DFT results

## orthorhombic CaMg$_4$Rh (space group Pmma)
DFT (r2SCAN) results
450 nm reflectance: 60 %
550 nm reflectance: 57 %
633 nm reflectance: 66 %
650 nm reflectance: 69 %

## trigonal Ga$_2$Mg$_2$S$_5$ (space group P$\bar{3}$m1)
r2SCAN+rVV10 results
n-type DOS effective mass: 0.26 mₑ
effective density of states for electrons at room temperature: 3.3e+18 cm⁻³
ΔE to next CB: 0.28 eV
effective mass of holes: 2.1 mₑ
effective hole mass for density of states calculations: 4.5 mₑ
effective density of states for holes at room temperature: 2.4e+20 cm⁻³

## monoclinic CrF$_6$Zn$_2$ (space group P2$_1$/c)
r2SCAN+U results
CBM effective mass: 0.60 mₑ

## monoclinic FFeMoO$_4$ (space group C2/c)
r2SCAN+U results
mean atoms-in-molecules (AIM) basin volume for Fe: 7.4 Å3
mean atoms-in-molecules (AIM) basin volume for Mo: 11.0 Å3
mean atoms-in-molecules (AIM) basin volume for O: 16.7 Å3
mean atoms-in-molecules (AIM) basin volume for F: 15.2 Å3